DFT results

According to TM, Ga4Al3P3As4 [Imm2] has a harmonic average of the effective mass of holes over crystal directions of 0.252 m0.
At the OFR2 level, CoNiCu3 [Imm2] (under 5 GPa pressure) shows a density of states within about 0.2 eV of the Fermi energy of 0.706 states/eV per atom, a spin polarization near E_F of -47.45 % and a maximum site-projected spin moment of 1.677 Bohr magnetons.
At the DFT (LDA) level, Ba3Ga2Ge2 [Immm] (on the lattice of Ba3Al2Ge2) shows a calculated electronic band gap of 0.00 eV.
According to DFT (r2SCAN), Ti5Co3 [P4/mmm] (under 3 GPa pressure) has a cell length a of 2.973 Å, a unit cell dimension c of 12.59 Å, a crystallographic density D_x of 6.213 g/cm^3, a ⟨d_NN⟩ of 2.575 Å, a minimum first-shell distance around Co of 2.564 Å and a d_max from Co to its first coordination shell of 2.973 Å.
At the hybrid DFT (HSE06) level, Li2Ta2SeTe3 [P3m1] (under 2 GPa pressure) shows a cell length a of 3.630 Å, a unit cell dimension c of 14.33 Å, a crystallographic density D_x of 8.502 g/cm^3, a ⟨d_NN⟩ of 2.717 Å, a minimum first-shell distance around Ta of 2.630 Å and a d_max from Ta to its first coordination shell of 2.765 Å.
At the CHGNet 0.3.0 (machine-learned potential) level, U2Pt2Sn [P4/mbm] (+3% shear strain between [100] and [001]) shows an E_strained − E_unstrained of 0.645 meV atom⁻¹ and a shear stress component of 0.229 GPa.
According to SevenNet-0 (machine-learned potential), InAlS3 [Pm-3m] has a G_VRH of 9.15 GPa, a VRH Young's modulus of 26.29 GPa, a C11 of 104.4 GPa, a C12 of 52.85 GPa, a C44 of 3.77 GPa and a Poisson's ratio from the Hill-averaged bulk and shear moduli of 0.437.
At the PBEsol+SOC level, Sm2O2Se [P-3m1] shows a maximum site-projected spin moment of 5.018 Bohr magnetons and a maximum magnitude of the site-projected orbital moment of 1.991 Bohr magnetons.
At the DFT (r2SCAN) level, ZrMn6GaPb5 [P-6m2] (remark: not the ground state) shows a net magnetization of 1.38 μ_B/atom.
According to DFT (r2SCAN), PtAl [R-3m] has a crystallographic density D_x of 12.47 g/cm^3, a ⟨d_NN⟩ of 2.625 Å, a cell length a of 2.910 Å, a unit cell dimension c of 12.10 Å and an average distance from the Al site to its 12 nearest neighbors of 2.767 Å. As measured, PtAl (P213) has a density of 12.8 g/cm³ (X-ray).
At the mBEEF level, Hf6CuGa2 [P-62m] shows a density of states within about 0.2 eV of the Fermi energy of 0.928 states/eV per atom.
According to PET-OMAD-S (machine-learned potential), LuYIn6 [P4/mmm] has a G_VRH of 25.07 GPa, a VRH Young's modulus of 66.19 GPa, a C11 of 86.29 GPa, a C12 of 45.78 GPa, a C13 of 49.44 GPa and a C33 of 90.26 GPa.